Cl atom elimination from IrCl3(OH) upon gas-phase electron capture to leave the IrCl2(OH)⁻ anion was studied in CCSD(T)//ωB97X-D3(BJ) (remark: not checked against measurements), where its thermochemical onset at 0 K equals -0.69 eV.
the gas-phase dissociative electron attachment e⁻ + HfCp2Cl → HfCp2⁻ + Cl was studied in ωB97M-V//ωB97X-D3(BJ) (remark: not checked against measurements), where its thermochemical onset at 0 K equals 5.42 eV.
the gas-phase dissociative ionization e⁻ + CH2=C=O → CO⁺ + CH2 + 2 e⁻ (parent molecule: ketene) was studied in ωB97M-V//ωB97X-D3(BJ) (remark: unsure, as CCSD(T) disagrees), where its thermochemical onset at 0 K equals 17.62 eV.
the gas-phase dissociative electron attachment e⁻ + TiFCl3 → TiCl3 + F⁻ was studied in CCSD(T)//ωB97X-D3(BJ) (remark: not checked against measurements; some of this molecule's thresholds have a large triples correction), where its thermochemical onset at 0 K equals 2.24 eV.
Within PBE0-D3(BJ)//ωB97X-D3(BJ), the electron-attachment-induced cleavage of vapor-phase Ni(O)H into neutral NiH and the atomic oxygen anion (remark: not checked against measurements; a ground state's spin is unsure) is found to have a thermochemical onset at 0 K of 1.63 eV.
Within B2GP-PLYP-D3(BJ)//ωB97X-D3(BJ), the gas-phase dissociative ionization e⁻ + butyrolactone → C4H5O2⁺ (SMILES O=C1[CH]CCO1) (rearranged) + H + 2 e⁻ (parent molecule: γ-butyrolactone) (remark: this method's mean absolute error is over its lab check's limit) is found to have a thermochemical onset at 0 K of 12.43 eV.
Within PBE0-D3(BJ)//ωB97X-D3(BJ), the gas-phase dissociative electron attachment e⁻ + NiH(dmap) → Ni(dmap)⁻ + H (dmap: 1-dimethylamino-2-propoxo) (remark: not checked against measurements; a ground state's spin is unsure) is found to have a thermochemical onset at 0 K of 2.42 eV.
the gas-phase ion-pair formation e⁻ + TeI4 → TeI3⁺ + I⁻ + e⁻ was studied in r2SCAN-D4//ωB97X-D3(BJ) (remark: not checked against measurements), where its thermochemical onset at 0 K equals 5.47 eV.
the gas-phase dissociative ionization e⁻ + CaBr2 → CaBr⁺ + Br + 2 e⁻ was studied in CCSD(T)//ωB97X-D3(BJ) (remark: not checked against measurements), where its thermochemical onset at 0 K equals 10.41 eV.
Within ωB97M-V//ωB97X-D3(BJ), Cl atom elimination from SbClBr2 upon gas-phase electron capture to leave the SbBr2⁻ anion (remark: not checked against measurements; a ground state's spin is unsure) is found to have a thermochemical onset at 0 K of 1.31 eV.
Within B2GP-PLYP-D3(BJ)//ωB97X-D3(BJ), electron-impact cracking of Ga(CF3)2 gas to Ga(CF3)⁺ + CF3 + 2e⁻ (remark: not checked against measurements) is found to have a thermochemical onset at 0 K of 9.58 eV.
the gas-phase dissociative ionization e⁻ + Mo(NtBu)(NMe2)2 → Mo(NtBu)(NMe2)⁺ + NMe2 + 2 e⁻ was studied in B2GP-PLYP-D3(BJ)//ωB97X-D3(BJ) (remark: not checked against measurements; a ground state's spin is unsure; spin-contaminated), where its thermochemical onset at 0 K equals 9.67 eV.
Within PBE0-D3(BJ)//ωB97X-D3(BJ), the gas-phase ion-pair formation e⁻ + HfCl3(OiPr) → HfCl3⁻ + OiPr⁺ (rearranged) + e⁻ (remark: not checked against measurements) is found to have a thermochemical onset at 0 K of 9.76 eV.
Within ωB97M-V//ωB97X-D3(BJ), the gas-phase dissociative ionization e⁻ + GaH3(py) → GaH3 + pyridine⁺ + 2 e⁻ (py: pyridine) (remark: not checked against measurements) is found to have a thermochemical onset at 0 K of 10.04 eV.
Within ωB97M-V//ωB97X-D3(BJ), the reaction Co(SiCl3)(g) + e⁻ → Co⁺(g) + SiCl3(g) + 2e⁻ (remark: not checked against measurements) is found to have a thermochemical onset at 0 K of 10.10 eV.
Within r2SCAN-D4//ωB97X-D3(BJ), dissociative electron attachment to gas-phase SiCl3(NCO) forming NCO⁻ and SiCl3 (remark: not checked against measurements) is found to have a thermochemical onset at 0 K of 1.48 eV.
the neutral Br loss channel in DEA to gaseous NHBr2 leaving NHBr⁻ as a loosely bound complex was studied in ωB97M-V//ωB97X-D3(BJ) (remark: not checked against measurements), where its thermochemical onset at 0 K equals -0.02 eV.
Within PBE0-D3(BJ)//ωB97X-D3(BJ), Cl atom elimination from AlF2Cl upon gas-phase electron capture to leave the AlF2⁻ anion (remark: not checked against measurements) is found to have a thermochemical onset at 0 K of 2.95 eV.
the gas-phase dissociative ionization e⁻ + TaCl4(acac) → TaCl3(acac)⁺ + Cl + 2 e⁻ (acac: acetylacetonato) was studied in ωB97M-V//ωB97X-D3(BJ) (remark: not checked against measurements), where its thermochemical onset at 0 K equals 10.00 eV.
the gas-phase DI channel e⁻ + TeOF3 → 2e⁻ + TeOF2⁺ + F was studied in PBE0-D3(BJ)//ωB97X-D3(BJ) (remark: not checked against measurements), where its thermochemical onset at 0 K equals 12.86 eV.
the gas-phase dissociative ionization e⁻ + GeCl2(thf) → GeCl(thf) + Cl⁺ + 2 e⁻ (thf: tetrahydrofuran) was studied in ωB97M-V//ωB97X-D3(BJ) (remark: not checked against measurements), where its thermochemical onset at 0 K equals 17.16 eV.
the gas-phase ion-pair formation e⁻ + BH(OEt) → BH⁻ + OEt⁺ (rearranged) + e⁻ was studied in B2GP-PLYP-D3(BJ)//ωB97X-D3(BJ) (remark: not checked against measurements), where its thermochemical onset at 0 K equals 11.35 eV.
the gas-phase EI fragmentation pathway TaO2F + e⁻ → TaOF + O⁺ + 2e⁻ was studied in ωB97M-V//ωB97X-D3(BJ) (remark: not checked against measurements; spin-contaminated), where its thermochemical onset at 0 K equals 20.45 eV.
the gas-phase dissociative ionization e⁻ + Ta(NtBu)Br2 → TaBr2 + NtBu⁺ (rearranged) + 2 e⁻ was studied in PBE0-D3(BJ)//ωB97X-D3(BJ) (remark: not checked against measurements; a ground state's spin is unsure), where its thermochemical onset at 0 K equals 11.99 eV.
the gas-phase dissociative electron attachment e⁻ + C5Me5H → C10H15 (SMILES [CH2]C1=C(C)C(C)C(C)=C1C) + H⁻ (parent molecule: pentamethylcyclopentadiene) was studied in ωB97M-V//ωB97X-D3(BJ) (remark: not checked against measurements), where its thermochemical onset at 0 K equals 2.86 eV.
the gas-phase dissociative ionization e⁻ + SnH2Et → SnHEt + H⁺ + 2 e⁻ was studied in ωB97M-V//ωB97X-D3(BJ) (remark: not checked against measurements), where its thermochemical onset at 0 K equals 15.48 eV.
the Cl⁻ + SiHF⁺ ion-pair channel of gas-phase SiHFCl under electron impact was studied in B2GP-PLYP-D3(BJ)//ωB97X-D3(BJ) (remark: not checked against measurements), where its thermochemical onset at 0 K equals 9.22 eV.
the gas-phase dissociative electron attachment e⁻ + Mo(EtCp)H2 → MoH2 + EtCp⁻ was studied in B2GP-PLYP-D3(BJ)//ωB97X-D3(BJ) (remark: not checked against measurements), where its thermochemical onset at 0 K equals 1.94 eV.
Within ωB97M-V//ωB97X-D3(BJ), the gas-phase dissociative electron attachment e⁻ + SiMe2Cl → SiMeCl + CH3⁻ (remark: not checked against measurements) is found to have a thermochemical onset at 0 K of 2.23 eV.
Within ωB97M-V//ωB97X-D3(BJ), the gas-phase EI fragmentation pathway TaCl5(C2H4) + e⁻ → TaCl4(C2H4) + Cl⁺ + 2e⁻ (remark: not checked against measurements) is found to have a thermochemical onset at 0 K of 16.38 eV.
Within PBE0-D3(BJ)//ωB97X-D3(BJ), the gas-phase dissociative electron attachment e⁻ + GaF2(OH) → GaF(OH)⁻ + F (remark: not checked against measurements) is found to have a thermochemical onset at 0 K of 2.67 eV.
Within PBE0-D3(BJ)//ωB97X-D3(BJ), the gas-phase dissociative ionization e⁻ + SiH(OH)3 → Si(OH)3⁺ + H + 2 e⁻ (remark: not checked against measurements) is found to have a thermochemical onset at 0 K of 10.71 eV.